Computed values

Ir2TaHf (P4/mmm, no. 123) by r2SCAN → Ta quadrupolar coupling constant C_Q (absolute value) 470 MHz, highest-frequency Ta NQR line 101 MHz, principal EFG component V_zz at the Ir site -5.23 ×10²¹ V/m², Ir quadrupolar asymmetry parameter η_Q 0.00, Ir quadrupolar coupling constant C_Q (absolute value) 103 MHz, highest-frequency Ir NQR line 51.6 MHz
ZnCa2Sr (Pnma, no. 62) by r2SCAN → Ca quadrupolar coupling constant C_Q (absolute value) 1.88 MHz, highest-frequency Ca NQR line 0.402 MHz, principal EFG component V_zz at the Zn site -1.78 ×10²¹ V/m², Zn quadrupolar asymmetry parameter η_Q 0.78, Zn quadrupolar coupling constant C_Q (absolute value) 5.26 MHz, highest-frequency Zn NQR line 1.44 MHz
PdAg4Au2 (Cmmm) by r2SCAN → Au quadrupolar coupling constant C_Q (absolute value) 210 MHz, highest-frequency Au NQR line 106 MHz
ZnHgCsF6 (Imma, no. 74) by r2SCAN → Hg quadrupolar coupling constant C_Q (absolute value) 59.3 MHz, highest-frequency Hg NQR line 33.4 MHz
Au2Ag3Sr2 (C2/m, no. 12) by r2SCAN → Au quadrupolar coupling constant C_Q (absolute value) 299 MHz, highest-frequency Au NQR line 153 MHz
PtIrCaGe2 (P4/nmm, no. 129) by r2SCAN → Ir quadrupolar coupling constant C_Q (absolute value) 239 MHz, highest-frequency Ir NQR line 119 MHz, principal EFG component V_zz at the Pt site -11.4 ×10²¹ V/m², Pt quadrupolar asymmetry parameter η_Q 0.00
Sn4Zn3IrSr2 (P-4m2, no. 115) by r2SCAN → Ir quadrupolar coupling constant C_Q (absolute value) 104 MHz, highest-frequency Ir NQR line 52.2 MHz
potassium aurate (Cmcm, no. 63) by r2SCAN → Au quadrupolar coupling constant C_Q (absolute value) 160 MHz, highest-frequency Au NQR line 84.0 MHz
AlAu2Sc (P63/mmc, no. 194) by r2SCAN → Au quadrupolar coupling constant C_Q (absolute value) 9.57 MHz, highest-frequency Au NQR line 4.79 MHz
AuAgY2 (P4/mmm, no. 123) by r2SCAN → Au quadrupolar coupling constant C_Q (absolute value) 72.5 MHz, highest-frequency Au NQR line 36.2 MHz
IrTh2As2 (P63/mmc, no. 194) by r2SCAN → Ir quadrupolar coupling constant C_Q (absolute value) 653 MHz, highest-frequency Ir NQR line 326 MHz
Ga10IrLa2 (I4/mmm, no. 139) by r2SCAN → Ir quadrupolar coupling constant C_Q (absolute value) 106 MHz, highest-frequency Ir NQR line 53.1 MHz
AuNi2La (Pmma, no. 51) by r2SCAN → Au quadrupolar coupling constant C_Q (absolute value) 327 MHz, highest-frequency Au NQR line 165 MHz
Ir2La2Si2C (C2/m, no. 12) by r2SCAN → Ir quadrupolar coupling constant C_Q (absolute value) 123 MHz, highest-frequency Ir NQR line 66.0 MHz, C quadrupolar asymmetry parameter η_Q 0.12
SnIn2Ir2RuY3 (Amm2, no. 38) by r2SCAN → Ir quadrupolar coupling constant C_Q (absolute value) 592 MHz, highest-frequency Ir NQR line 300 MHz
Sn2IrSrGe (I4mm, no. 107) by r2SCAN → Ir quadrupolar coupling constant C_Q (absolute value) 40.1 MHz, highest-frequency Ir NQR line 20.0 MHz
AuCuSi (Fmmm, no. 69) by r2SCAN → Au quadrupolar coupling constant C_Q (absolute value) 357 MHz, highest-frequency Au NQR line 179 MHz, Si quadrupolar asymmetry parameter η_Q 0.02
AuIr(SO4)2 (C2/m) by r2SCAN → Ir quadrupolar coupling constant C_Q (absolute value) 128 MHz, highest-frequency Ir NQR line 64.0 MHz
Na4IrO4 (I4/m) by r2SCAN → Ir quadrupolar coupling constant C_Q (absolute value) 1068 MHz, highest-frequency Ir NQR line 534 MHz
IrBa2O4 (P4/mmm, no. 123) by r2SCAN → Ir quadrupolar coupling constant C_Q (absolute value) 997 MHz, highest-frequency Ir NQR line 499 MHz
AuBiSe (P3m1, no. 156) by r2SCAN+rVV10 → Au quadrupolar coupling constant C_Q (absolute value) 29.2 MHz, highest-frequency Au NQR line 14.6 MHz
RbHgAuS2 (P2/c) by r2SCAN+rVV10 → Hg quadrupolar coupling constant C_Q (absolute value) 166 MHz, highest-frequency Hg NQR line 85.5 MHz, principal EFG component V_zz at the Au site -55.9 ×10²¹ V/m², Au quadrupolar asymmetry parameter η_Q 0.19, Au quadrupolar coupling constant C_Q (absolute value) 739 MHz, highest-frequency Au NQR line 372 MHz
AuPd4Ni (Pmmm, no. 47) by r2SCAN → Au quadrupolar coupling constant C_Q (absolute value) 35.7 MHz, highest-frequency Au NQR line 19.0 MHz
Bi2Au2PdSb2 (C2/m, no. 12) by r2SCAN+rVV10 → Au quadrupolar coupling constant C_Q (absolute value) 183 MHz, highest-frequency Au NQR line 92.7 MHz